Computed values

W$_3$Mo$_2$S$_6$Se$_4$ (Cm), two-dimensional structure, 1 ML
functional: r2SCAN+D3(BJ)
electron affinity: 3.97 eV

Zn$_5$S$_2$SeTe$_2$ (Cm), (010) slab, d$_{slab}$ = 6.0 Å
functional: LDA
electron affinity: 3.66 eV

HfPt$_2$Se$_3$Te$_3$ (Cm), two-dimensional structure, 2-layer stack
functional: optB88-vdW
remark: doubtful
electron affinity: 4.66 eV

Rb$_2$AuCuTe$_2$, (100)-oriented film, thickness ≈ 8 Å, indices referred to the ordered cell
functional: r²SCAN
electron affinity: 1.87 eV

SrIn$_2$I$_4$ (C2/m), (100) slab, d$_{slab}$ = 12.2 Å
functional: r2SCAN+D4
electron affinity: 3.12 eV

Li$_6$UO$_6$ (R$\bar{3}$m), (10$\bar{1}$1) slab, d$_{slab}$ = 10.3 Å
functional: GGA-PBEsol
electron affinity: 2.53 eV

Pd$_2$Te$_2$SeS (P2$_1$), (100) slab, d$_{slab}$ = 6.1 Å
functional: GGA-PBEsol
electron affinity: 4.52 eV

BaMgS2, (001) film, about 9 Å thick (on the ordered crystal's own axes)
functional: GGA-PBEsol
electron affinity: 2.36 eV

PtS2 (R-3m), sheet, 3 layers
functional: HSE06+D3
electron affinity: 4.50 eV

Sn2HgS3 (I4/mmm), (100) surface, 7.9 Å film
functional: MVS
electron affinity: 3.41 eV

SrCuSF (P4/nmm), (100) slab, d$_{slab}$ = 9.7 Å
functional: r2SCAN+D4
electron affinity: 1.77 eV

Mg3V2O8 (R-3m), (0001) surface, 9.1 Å film
functional: LDA+U
electron affinity: 5.59 eV

LiAuH$_2$ (R$\bar{3}$m), (11$\bar{2}$0) slab, d$_{slab}$ = 14.1 Å
functional: mTASK
electron affinity: 2.79 eV

HfZr$_2$S$_3$Se$_3$, $\mathrm{Va_{Zr}}$ (q = 0) (site 2 of 2) in a sheet, 27-site supercell
functional: GGA-PBEsol
remark: doubtful
electron affinity: 4.97 eV

In2Al3P4Sb (R3m), (11-20) surface, 6.1 Å film
functional: TASK
electron affinity: 4.44 eV

YHSe2 (P21/m), sheet, 1 layer
functional: N12-SX
electron affinity: 3.69 eV